[ωB97M-V/SMD//B3LYP-D4] aqueous-phase Si-C oxidation of SiF3-CH2SiH3 (cluster model of either SiC or SiCO) by HO2⁻, 3 additional explicit water molecules, 1 M etchant, stepwise oxidation (remark: this method missed its lab check): E_elec(RC) rel. to isolated reactants = -27.2 kJ/mol, electronic energy of the first intermediate (adduct) relative to the separated reactants = -102.8 kJ/mol, E_elec of the Si–O bond-forming transition state TS2 relative to the sum of the isolated reactant energies = -78.3 kJ/mol, ΔE_el(separated reactants → adduct IM2) = -83.5 kJ/mol, electronic energy change from the isolated reactants to the product complex = -434.3 kJ/mol